{"formula": "tetragonal La5Rh2Ag", "sg": "I4/mcm, #140", "xc": "DFT (r2SCAN)", "average La Bader charge [e]": 1.05, "average Rh Bader charge [e]": -1.80, "average Ag Bader charge [e]": -1.63}
{"formula": "AlRuO4", "sg": "P21/c", "xc": "DFT (r2SCAN)", "electron effective mass m* [m_0]": 3.20}
{"formula": "monoclinic Cs2YNpSe4", "sg": "P2/m, #10", "xc": "r2SCAN+rVV10", "average Cs Bader charge [e]": 0.77, "average Y Bader charge [e]": 1.98, "average Np Bader charge [e]": 1.81, "average Se Bader charge [e]": -1.33}
{"formula": "CaScGa2", "sg": "Amm2", "xc": "DFT (r2SCAN)", "imaginary part of the interband dielectric function at 0.5 eV": 32, "imaginary part of the interband dielectric function at 0.75 eV": 20, "imaginary part of the interband dielectric function at 1 eV": 19, "imaginary part of the interband dielectric function at 1.25 eV": 34, "imaginary part of the interband dielectric function at 1.5 eV": 21, "imaginary part of the interband dielectric function at 2 eV": 17}
{"formula": "tetragonal Y3Sc2Mg", "sg": "P4/mmm, #123", "xc": "DFT (r2SCAN)", "unscreened plasma frequency [eV]": 2.26, "RMS Fermi velocity [×10⁵ m/s]": 2.88, "ρ·λ [×10⁻¹⁶ Ω m²]": 29.5, "minimum plasma energy ħω_p [eV]": 1.67, "largest intraband plasma frequency [eV]": 2.50, "product of bulk resistivity and mean free path (ρ0λ) along the optimal axis [×10⁻¹⁶ Ω m²]": 24.5}
{"formula": "cubic PdZn7", "sg": "Fm-3m, #225", "xc": "DFT (r2SCAN)", "Pd–Zn nearest-neighbor distance [angstrom]": 2.70, "Zn–Zn nearest-neighbor distance [angstrom]": 2.70}
{"formula": "hexagonal MgS (magnesium monosulfide)", "sg": "P6_3/m, #176", "xc": "r2SCAN+rVV10 shifted to the HSE06 gap", "refractive index at 589 nm (E ⊥ c)": 1.86, "refractive index at 589 nm for light polarized along c": 1.89, "lab value": "MgS (B1, Fm-3m): refractive index 2.271 (at 589 nm)"}
{"formula": "tetragonal TiNi3Zn2", "sg": "P4/mmm, #123", "xc": "DFT (r2SCAN)", "net magnetization [T]": 0.089, "spin polarization at EF [%]": 22}
{"formula": "NaFeCl3", "sg": "P21/m", "xc": "r2SCAN+U+rVV10", "b-axis electron effective mass [m_0]": 6.3, "effective electron mass in the a direction [m_0]": 36}
{"formula": "tetragonal AuGaI4", "sg": "I-4, #82", "xc": "r2SCAN+rVV10", "density of states effective mass for electrons [m_0]": 0.68, "effective density of states at the conduction band edge at 300 K [cm^-3]": 1.4e+19, "energy separation between the two lowest conduction bands [eV]": 0.81, "valence-band hole effective mass [m_0]": 1.3, "density of states effective mass of holes [m_0]": 2.9, "NV (300 K) [cm^-3]": 1.2e+20}
{"formula": "tetragonal La2MgZn4Al3", "sg": "P-4m2, #115", "xc": "DFT (r2SCAN)", "g(EF) [per eV per atom]": 0.36}
{"formula": "orthorhombic SrCrPa2O8", "sg": "Cmmm, #65", "xc": "DFT (r2SCAN)", "magnetization M [μB per atom]": 0.00}
{"formula": "diindium pentatelluride(II)", "xc": "r2SCAN+rVV10", "b-axis electron effective mass [m_0]": 0.32, "effective electron mass in the a direction [m_0]": 0.59, "out-of-plane (⊥ ab) electron effective mass m* [m_0]": 1.7}
{"formula": "tetragonal LaAu4Zn2", "sg": "I4/mmm, #139", "xc": "DFT (r2SCAN)", "unscreened plasma energy of the conduction electrons [eV]": 5.27, "minimum unscreened ħω_p over polarizations [eV]": 5.09, "lowest volume plasmon energy Ep [eV]": 11.54, "Q_LSP (−ε′/ε″) at 633 nm": 0.34, "solar absorptance αs (opaque) [%]": 37, "T_vis of a 10 nm film [%]": 23}
{"formula": "BaY(PO4)2", "sg": "C2/m", "xc": "DFT (r2SCAN)", "net magnetization [T]": 0.061}
{"formula": "Ga2GeSb", "sg": "I-42d", "xc": "r2SCAN+rVV10", "cell volume per atom [Å³/atom]": 25.4}
{"formula": "orthorhombic Fe5Pd6Pt", "sg": "Immm, #71", "xc": "DFT (r2SCAN)", "net magnetization [T]": 1.29, "spin polarization at EF [%]": -52}
{"formula": "tetragonal BaAu3Sn", "sg": "P4/nmm, #129", "xc": "DFT (r2SCAN)", "imaginary part of the interband dielectric function at 3 eV": 8.4, "imaginary part of the interband dielectric function at 5 eV": 5.4}
{"formula": "triclinic TcCl2F5", "sg": "P-1, #2", "xc": "r2SCAN+rVV10", "cell volume per atom [Å³/atom]": 18.7}
{"formula": "tetragonal Cr5MnSi2", "sg": "P-4m2, #115", "xc": "DFT (r2SCAN)", "remark": "metallic, and in good metals electrons carry most of the heat", "bulk modulus divided by modulus of rigidity": 0.93, "longitudinal wave velocity [km s⁻¹]": 6.97, "shear sound velocity [km s⁻¹]": 4.63, "average acoustic velocity [km s⁻¹]": 5.07, "Debye temperature (ΘD) [K]": 667, "minimum lattice thermal conductivity [W/(m·K)]": 1.8}
{"formula": "SmMn2Si2", "sg": "I4/mmm", "xc": "DFT (r2SCAN)", "unscreened plasma frequency [eV]": 2.45, "RMS Fermi velocity [×10⁵ m/s]": 2.43, "ρ·λ [×10⁻¹⁶ Ω m²]": 20.5, "minimum plasma energy ħω_p [eV]": 2.18, "largest intraband plasma frequency [eV]": 2.91, "product of bulk resistivity and mean free path (ρ0λ) along the optimal axis [×10⁻¹⁶ Ω m²]": 14.9}
{"formula": "tetragonal YRh2PdB", "sg": "P4/mmm, #123", "xc": "DFT (r2SCAN)", "partial DOS of Y 4d states at EF per eV and Y atom": 0.014, "partial DOS of Rh 4d states at EF per eV and Rh atom": 0.044, "partial DOS of Pd 4d states at EF per eV and Pd atom": 0.024, "partial DOS of B 2p states at EF per eV and B atom": 0.054}
{"formula": "orthorhombic NaGe3AsP2", "sg": "Pmc2_1, #26", "xc": "r2SCAN shifted to the HSE06 gap", "long-wavelength limit of the optical refractive index n∞": 3.09, "ε∞": 9.58, "optical constant n at 589 nm": 3.63, "optical birefringence (λ → ∞)": 0.202, "Δn(589 nm)": 0.320, "threshold energy for direct absorption of 1 per micrometer [eV]": 2.01}
{"formula": "hexagonal Mg3RhIn3", "sg": "P6_3/mmc, #194", "xc": "DFT (r2SCAN)", "reflectivity (450 nm) [%]": 68, "reflectivity (550 nm) [%]": 63, "reflectivity (633 nm) [%]": 65, "reflectivity (650 nm) [%]": 66}